Calculated properties

monoclinic HfO2(001) after amination, bearing bridging NH2 at 3.8 nm⁻² and bridging OH at 3.8 nm⁻², band of the bend of NH bonded to three Hf (the higher in wavenumber of 2 such; one mode per cell) at the reacting site after the step N-H* + HfCl4 → N-HfCl3* + HCl, 1.1 nm² cell by PBEsol (remark: such values missed their lab check in r2SCAN+rVV10; the product may have lower forms) => wave number (harmonic) 728 cm⁻¹
α-cristobalite SiO2(101) with a single-silanol density of 4.9 nm⁻², band of the symmetric N-C stretch of CH3 bonded to N (3 modes per cell) at the reacting site after the step La-O-H* + Hf(NMe2)4 → La-O-Hf(NMe2)3* + HNMe2 (earlier: LaCp3 binds at O-H and loses Cp as CpH, then H2O replaces the grafted group's Cp with OH, releasing CpH (twice)), 1.6 nm² cell by rev-vdW-DF2 (remark: such values missed their lab check in r2SCAN+rVV10; other bonds also changed, which the equation doesn't show; the product may have lower forms) => mean harmonic wavenumber weighted by IR intensity 935 cm⁻¹
OH-terminated amorphous InGaZnO4 (6.9 OH nm⁻²), band of the antisymmetric Zn-O stretch of O bonded to Hf and two Zn (one mode per cell) at the reacting site after the step O-H* + O-HfCl3* → (O)2HfCl2* + HCl (earlier: HfCl4 binds at O-H and loses Cl as HCl), 1.2 nm² cell by rev-vdW-DF2 (remark: such values missed their lab check in r2SCAN+rVV10; one small patch, and a learned potential made the glass; the product may have lower forms; less sure, as it couples to atoms that were held) => wave number (harmonic) 418 cm⁻¹
wurtzite GaN [P63mc], Ga vacancy complexed with Ga-site Al (V_Ga–Al_Ga), charge -2, C1 symmetry, local vibrational mode: the 3rd highest of 5 found about its light atoms, in a phonon gap by r2SCAN (remark: its lab check passed, but had no case like this) => wave number within the harmonic approximation 457 cm⁻¹, harmonic wavenumber after ¹⁴N → ¹⁵N isotope substitution at an N site 1.80 Å from the defect Al atom 451 cm⁻¹
NH2/NH-terminated β-Si3N4(0001) (6.0 NH2 nm⁻², 6.0 NH nm⁻²), band of the N-H stretch of NH bonded to Hf and Si (one mode per cell) at the reacting site after the step N-H* + N-HfCl3* → (N)2HfCl2* + HCl (earlier: HfCl4 binds at N-H and loses Cl as HCl), 1.5 nm² cell by r²SCAN+rVV10 (remark: such values missed their lab check in r2SCAN+rVV10; the product may have lower forms) => wave number (harmonic) 3446 cm⁻¹, fundamental frequency in the Morse oscillator model 3288 cm⁻¹, harmonic wavenumber ν̃ of the deuterated analogue (D instead of H) 2516 cm⁻¹
OH-terminated α-Al2O3(0001) with 15.3 bridging OH nm⁻², band of the antisymmetric Hf-O stretch of O bonded to two Al and Hf (mixed with the bend of OH bonded to two Al; skeletal bend at Al bonded to six O; the lower in wavenumber of 2 such; one mode per cell) at the reacting site after the step O-H* + (O)2HfCl2* → (O)3HfCl* + HCl (earlier: HfCl4 binds at O-H and loses Cl as HCl, then the grafted group loses Cl as HCl to another O-H), 1.4 nm² cell by PBEsol (remark: such values missed their lab check in r2SCAN+rVV10; the product may have lower forms; less sure, as it couples to atoms that were held) => wave number (harmonic) 746 cm⁻¹
adsorbate-free Mo(110), band of the symmetric Mo-F stretch of F bonded to three Mo (one mode per cell) at the reacting site before the step F* + SiMe3* → SiMe3F (earlier: SiMe3F dissociates at its bond to F), 1.1 nm² cell by PBEsol (remark: such values missed their lab check in r2SCAN+rVV10) => wave number (harmonic) 396 cm⁻¹
Si(001)-(2×1):Cl surface, band of the symmetric Si-Cl stretch of Cl bonded to Si (mixed with the Ge-Si stretch of Si bonded to three Cl and Ge; one mode per cell) at the reacting site after the step SiCl2(g) + Cl* → SiCl3* (at a surface Ge atom next to Si), 2.4 nm² cell by r²SCAN+rVV10 (remark: the product may have lower forms) => wave number (harmonic) 509 cm⁻¹